DFT results

Crystal & Space group & Case & Theory & Result \\
\hline
hexagonal SnAuSc & P-62m & - & DFT (PBEsol) & stiffness matrix element C33 125.3 GPa; stiffness matrix element C44 40.24 GPa; VRH Poisson's ratio 0.340; longitudinal sound speed in the polycrystalline material 3.970 km/s; v_t (polycrystal) 1.953 km/s; Debye temperature (elastic) 238.0 K \\
TiSeHBr & R3m & on the lattice of HfSeHBr & rev-vdW-DF2 & calculated energy gap 0.95 eV \\
tetragonal Co2RuV & P4/mmm & - & DFT (PBEsol) & bulk elastic modulus 286 GPa \\
GdAgOSe & P4/nmm & +4.5% biaxial strain in the (001) plane & DFT (PBEsol) & a-axis length 4.125 Å; unit-cell parameter c 8.697 Å; crystallographic density D_x 8.083 g/cm3; average distance from each atom to its closest neighbor 2.519 Å; shortest Se nearest-neighbour distance 2.731 Å; largest Se–ligand distance in the first coordination shell 2.731 Å \\